The (100) surface of Zr2Rh2Ag (P4/mbm) (3.7 Å film) was studied in SevenNet-l3i5 (machine-learned potential), where its surface energy equals 1.55 J/m².
Within PET-OMat-S (machine-learned potential), the (110) face of CoGaGe (F-43m) (9.8 Å film) is found to have a surface energy of 1.11 J/m².
Within DFT (PBEsol), the (111) face of ordered W0.5Mo0.5 (Fd-3m) (14.5 Å film) is found to have a surface energy of 3.73 J/m².
Within r2SCAN meta-GGA, the (10-11) face of Co7Pt6 (R-3m) (8.1 Å film) is found to have a surface energy of 1.94 J/m².
The (010) face of FO7Ta3 (Cmmm) (5.3 Å film) was studied in DFT-LDA (remark: doubtful: it includes the strain energy of another functional's geometry), where its surface energy equals 1.78 J/m².
The (11-20) face of Al2Cu3Pt2 (R3m) (4.1 Å film) was studied in EAM (force field), where its surface energy equals 2.05 J/m².
Within r2SCAN+SOC, the (100) surface of HfTaSi (P4/nmm) (11.3 Å film) is found to have a surface energy of 2.61 J/m².
The (110) face of GeInLa3 (Fmmm) (5.8 Å film) was studied in DFT (PBEsol), where its surface energy equals 1.12 J/m².
The (100) face of AlCa2F8 (C2/m) (13.1 Å film) was studied in PET-MAD-S 1.6 (machine-learned potential), where its surface energy equals 0.74 J/m².
The (010) face of pseudobrookite-type O5Sc2Ti (10.2 Å film) was studied in SevenNet-0 (machine-learned potential), where its surface energy equals 0.97 J/m².
Within DFT (PBEsol), the (0001) face of CoIr (R-3m) (8.3 Å film) is found to have a surface energy of 2.21 J/m².
The (100) face of F5SnW (C2/c) (8.4 Å film) was studied in PET-MAD-S 1.6 (machine-learned potential), where its surface energy equals -0.05 J/m².